| compound | system | method | remark | result |
|---|---|---|---|---|
| InGaZnO4 (amorphous, low density, 5.53 g/cm³) | O atom (bonded to 2 In and 1 Zn at 1.96 to 2.06 Å), sample 6, generated by quenching, no defect introduced | r2SCAN with semicore states | such values missed their lab check; a learned potential made the glass | ¹⁷O quadrupole coupling constant (C_Q) 5.37 MHz |
| amorphous multicomponent oxide with In, Ga and Zn cations in a mole ratio of 1:3:2 | O atom (bonded to 1 In, 1 Ga and 1 Zn; to 1 In, 2 Ga and 1 Zn without the defect; 3.14 Å from the defect) at an O vacancy holding one H (charge +1; as H on metal; the missing O was bonded to 1 In, 1 Ga and 1 Zn; nearest metals Zn at 1.7 Å, Ga at 2.0 Å, In at 2.6 Å, Ga at 3.1 Å and Ga at 3.2 Å) | HSE06 on r2SCAN geometries | such values missed their lab check; a learned potential made the glass | ¹⁷O quadrupole coupling constant (C_Q) -2.94 MHz |
| amorphous multicomponent oxide with In, Ga and Zn cations in a mole ratio of 2:3:1 | O atom (bonded to 3 Ga; 2.77 Å from the defect) at an O vacancy holding one H (charge +1; as H on metal; the missing O was bonded to 1 In and 2 Ga; nearest metals Ga at 1.7 Å, In at 2.0 Å, Ga at 2.8 Å, Ga at 2.9 Å and Ga at 3.3 Å) | r2SCAN meta-GGA | such values missed their lab check; a learned potential made the glass | ¹⁷O quadrupole coupling constant (C_Q) 5.20 MHz; EFG tensor asymmetry 0.65 |
| amorphous multicomponent oxide with In, Ga and Zn cations in a mole ratio of 3:2:1 | O atom (bonded to 2 In and 1 Zn at 2.06 to 2.09 Å), sample 1, generated by quenching, no defect introduced | r2SCAN meta-GGA | such values missed their lab check; a learned potential made the glass | ¹⁷O quadrupole coupling constant (C_Q) 3.18 MHz; EFG tensor asymmetry 0.51 |